Calculated properties

Within HSE06 on r²SCAN geometries, the P63mc phase of AlN incorporating 3.0×10²¹ Se atoms per cm³ in place of 6.25% of its N atoms (neutral dopants on a regular lattice, r2SCAN cell of the dopant-free crystal, SOC off) (remark: not checked against measurements; the structure may be peculiar to so small a cell) is found to have a calculated average energy of the spin-majority Se p gap state, referenced to the valence-band maximum of 0.37 eV, a calculated majority-spin Se p in-gap band minimum relative to the VBM of 0.30 eV, a calculated upper band edge of the in-gap Se p level (majority spin) above the VB edge of 0.57 eV, an occupancy of the majority-spin Se p level in the band gap of 100 % and a Se weight of the majority-spin Se p gap level of 39 %.